{"compound": "MoS2", "system": "sheet", "method": "PBEsol", "E_f [eV per atom]": -0.98}
{"compound": "Ni3RuSi4", "space_group": "Pm, no. 6", "system": "under biaxial strain of +1% in the (001) plane", "method": "PBE", "average volume per atom [A^3/atom]": 12.8}
{"compound": "NaP2BiSe6", "space_group": "P21", "method": "PBE+D3(BJ)", "remark": "doubtful: it includes the strain energy of another functional's geometry", "E_f [eV per atom]": -0.35}
{"compound": "HfSi3O8", "space_group": "P3, no. 143", "method": "PBE", "remark": "without LO-TO splitting", "highest phonon wavenumber at q = 0 (without LO–TO splitting) [cm⁻¹]": 1191}
{"compound": "Mn2Ni2Au2Ge7", "space_group": "C2/m", "method": "PBE", "E_f [eV per atom]": -0.07}
{"compound": "Ta2TiSi6", "space_group": "C222, no. 21", "system": "+1.6% [100] uniaxial strain", "method": "PBEsol", "near-Fermi-level density of states (DOS, window half-width ≈ 0.2 eV) [states/eV per atom]": 0.235, "E_strained − E_unstrained [meV atom⁻¹]": 3.947, "uniaxial stress (tension positive) [GPa]": 5.661}
{"compound": "antifluorite Mg2C", "method": "PBEsol+D3", "theoretical direct band gap [eV]": 1.431}
{"compound": "Sb8Te3Se9", "space_group": "Pm", "system": "+1% uniaxial strain along [010]", "method": "HSE06", "theoretical energy band gap [eV]": 0.83}
{"compound": "Al2AsP", "space_group": "R3m", "method": "PBEsol0", "remark": "doubtful: it includes the strain energy of another functional's geometry", "configurational energy relative to the ordered P3m1 structure containing 17% unlike pairs [meV atom⁻¹]": 0.029}
{"compound": "TiO2", "space_group": "Pnma", "method": "PBE", "theoretical direct band gap [eV]": 3.187, "measured": "TiO2 (anatase, I41/amd): smallest direct gap = 3.5 eV"}
{"compound": "CrHI", "space_group": "P63/mmc, no. 194", "method": "SevenNet-0 (machine-learned potential)", "E_f [eV per atom]": -0.06}
{"compound": "ordered Mg0.8Zn0.2O", "space_group": "I4/m, no. 87", "method": "HSE06@PBE", "theoretical direct band gap [eV]": 5.638}